First-principles data

orthorhombic Ga<sub>2</sub>Mo<sub>3</sub>N<sub>6</sub> (Cmcm, #63) by DFT-r2SCAN → mass density 7.14 g/cm^3, energy of cohesion 5.13 eV/atom
triclinic MnAl<sub>2</sub>Sn (P1, #1) by DFT-r2SCAN → mass density 4.80 g/cm^3, energy above the convex hull of competing phases 49 meV per atom, energy of cohesion 3.57 eV/atom, density of states at the Fermi energy 0.30 per eV per atom